DFT results

ThAgPO (P4/nmm), holes
functional: r²SCAN + spin-orbit coupling
remark: The undoped crystal's own electrons and holes change the coefficient by 10 μV/K or more up to 10¹⁸ per cm³ at 300 K, up to 10¹⁹ at 600 K and up to 10¹⁹ at 900 K, and the second set's often at heavier doping and lower temperature too. Those values hang on the gap, and on giving electrons and holes the same relaxation time. r2SCAN usually makes a gap too narrow. HSE06 gives these bands a gap of 0.30 eV
Seebeck coefficient at 600 K and a carrier concentration of 1e+18 cm⁻³: 4 μV/K
Seebeck coefficient at 600 K and a carrier concentration of 1e+19 cm⁻³: 155 μV/K
Seebeck coefficient at 600 K and a carrier concentration of 1e+20 cm⁻³: 121 μV/K